First-principles data

We ran r²SCAN on NbTiRbO5 (#62) and found that its number of electrons in occupied 4p states per Rb atom is 6.0, its mean energy of the filled rubidium 4p states measured from the valence band edge is -8.66 eV, its number of electrons in occupied 3d states per Ti atom is 2.0, its mean energy of the filled titanium 3d states measured from the valence band edge is -2.70 eV, its number of electrons in occupied 4d states per Nb atom is 2.5 and its mean energy of the filled niobium 4d states measured from the valence band edge is -3.25 eV.